crystal, symmetry, case, method, remark, result
hexagonal Au3Ag3Ga(10-11) slab, P6_3/m, 7.6 Å film, PBEsol, -, average nearest-neighbor distance 2.686 Å; z_max − z_min of the slab's atomic positions 6.629 Å; smallest interatomic separation 2.595 Å
Cu5Al2Si, I4/mmm, "(100) surface, 5.6 Å film", PBEsol, -, DOS within ~0.2 eV of EF 0.387 states/eV per atom
monoclinic In2Al5As7, Cm, "neutral vacant aluminum site (site 5 of 5), 42-atom cell", r2SCAN, -, average outward breathing displacement of the defect's nearest neighbours -0.168 Å; largest host-atom relaxation distance 0.422 Å
monoclinic Na2ScSbS4, P2/m, -, BLYP, -, ΔEf -1.33 eV per atom
orthorhombic Pd2In(010) slab, Pnma, 10.4 Å film, PBEsol, -, work function φ 4.62 eV
rhombohedral Zr3O, R-3c, "sulfur incorporated on the oxygen sublattice, 1 in 8", r2SCAN, -, DOS within ~0.4 eV of EF 0.564 states/eV per atom
half-Heusler ZrNiGe(110) slab, F-43m, 4.1 Å film, vdW-DF, -, ionisation energy 3.69 eV
cubic Sr2InSn(110) slab, Fm-3m, 5.6 Å film, HSE06, -, work function φ 2.80 eV
triclinic NbSe2Cl2, P-1, "freestanding sheet, 1 layer", rev-vdW-DF2, -, ionisation energy 5.43 eV
InAsS3, -, "silicon incorporated on the arsenic sublattice in a sheet, 1 in 4", r2SCAN, doubtful, work function φ 5.16 eV
Cs2WBr6, Fm-3m, "(110) surface, 11.2 Å film", HSE06, doubtful, calculated bandgap 0.57 eV
orthorhombic Li6Be3Si2Ge, Imm2, -, HSE06, -, alloy formation enthalpy from the F-43m parent compounds Li2BeSi and Li2BeGe 0.079 meV atom⁻¹
Zr3TiO8, Pm, -, PBEsol, doubtful: two programs disagree under PBEsol, n at 589 nm 2.314
tetragonal CoAgAl(110) slab, I4mm, 8.2 Å film, LDA, -, work function φ 4.93 eV
tetragonal SrMgAu5, I-4m2, -, rev-vdW-DF2, -, DOS within ~0.2 eV of EF 0.362 states/eV per atom
monoclinic In2GaAlSb4, Pm, -, SOGGA11, -, calculated HOMO-LUMO energy gap ΔEHL 0.200 eV
hexagonal Nb4B2SnAs(11-20) slab, P-6m2, 8.3 Å film, r2SCAN, -, calculated bandgap 0.00 eV
tetragonal HfPt2Ni, P4/mmm, -, r2SCAN, -, a-axis length 3.936 Å; cell length c 3.881 Å
tetragonal Ru2PtNiAl4(110) slab, P4mm, 10.6 Å film, r2SCAN, -, work function φ 4.86 eV
cubic V6AuSi, Pm-3, "neutral antisite silicon on the gold sublattice, 32-atom cell", r2SCAN, -, average outward breathing displacement of the defect's nearest neighbours -0.068 Å; largest host-atom relaxation distance 0.079 Å
tetragonal Y2Pd5Si2, P4/mmm, "bismuth incorporated on the silicon sublattice, 1 in 8", r2SCAN-L, -, DOS within ~0.4 eV of EF 0.343 states/eV per atom
Hf6Zr2CN7, Pmmm, -, HSE06, -, DOS within ~0.4 eV of EF 0.231 states/eV per atom
rhombohedral Zr3NbS8, R-3m, "freestanding sheet, 2 layers", HSE06, -, work function φ 5.42 eV
monoclinic Cd2Hg2SiGeSe8, C2, -, r2SCAN, -, ΔEf -0.47 eV per atom
CoPt3, R-3m, -, PBEsol+DMFT, -, largest local d moment surviving at long times in the paramagnet 1.481 μ_B; largest instantaneous d-shell moment m_inst 1.870 μ_B; mass enhancement m*/m 2.494
hexagonal ScZrCu4Ga2(11-20) slab, P-6m2, 4.2 Å film, HSE06, doubtful: it includes the strain energy of another functional's geometry, surface energy γ 1.51 J m-2
tetragonal MgIn2Po4, I-4, "sodium incorporated on the magnesium sublattice, 1 in 5", r2SCAN, -, a-axis length 6.515 Å; cell length c 12.89 Å; average distance from the dopant site to its 4 nearest neighbors 3.104 Å; per-atom volume change ΔV/V0 0.679 %
orthorhombic FeCo4Ni3B4, Amm2, "copper incorporated on the nickel sublattice (next to 4 B, 6 Co, 1 Fe and 4 Ni), 1 in 9", r2SCAN, -, DOS within ~0.4 eV of EF 0.600 states/eV per atom; spin polarization P close to the Fermi level -52.06 %; net spin magnetization integrated over the cell 24.79 μ_B; maximum local spin moment 2.703 μ_B
Nb3Au, Pm-3n, "La substituting for Nb, 4.17% La", MGGAC, -, DOS within ~0.4 eV of EF 1.030 states/eV per atom
tetragonal PtNi3(100) slab, I4/mmm, 7.2 Å film, HSEsol, "doubtful: the cells may be in different spin or electronic states, so their differences needn't come from the stated change", work function φ 4.59 eV
VTaO4, P21/c, "(010) surface, 4.7 Å film", LDA, -, surface energy γ 1.56 J m-2
orthorhombic TiNbW4N6, Pmm2, -, PBEsol, -, DOS within ~0.4 eV of EF 0.416 states/eV per atom